RuO₄* → RuO₃* + O* on Ru(0001) precovered with 7.9 CO/nm², cell cross-section 1.02 nm^2 / harmonic transition-state theory on optB88-vdW//rev-vdW-DF2 (remark: the same calculation in rev-vdW-DF2 missed its lab check on clean surfaces' barriers; a bond is so stretched that an adsorbate may be little more than its pieces; an adsorbed state may be short-lived; it may split as it lands; a ligand has nearly left the adsorbed molecule) / log₁₀ of the forward rate constant kf (s⁻¹) at 200 °C 13.0 / log₁₀ of the forward rate constant kf (s⁻¹) at 300 °C 13.1 / log₁₀ of the forward rate constant kf (s⁻¹) at 400 °C 13.1
surface reaction MoO(OH)Br₂(ads) + H(ads) → MoOBr₂(ads) + H₂O(ads) on Mo(111) / harmonic transition-state theory on optB88-vdW//rev-vdW-DF2 (remark: the same calculation in rev-vdW-DF2 missed its lab check on barriers; the barrier may be far too high, as the path may not begin at the reactant's lowest pose; only an estimate, as no saddle converged; further bonds break past the saddle) / log10 of the forward rate constant in s⁻¹ at 200 °C, per site at unit coverages 0.7 / log10 of the forward rate constant in s⁻¹ at 300 °C, per site at unit coverages 3.0 / log10 of the forward rate constant in s⁻¹ at 400 °C, per site at unit coverages 4.7 / log10 of the reverse reaction rate per site in s⁻¹ at unit coverages and 300 °C 9.8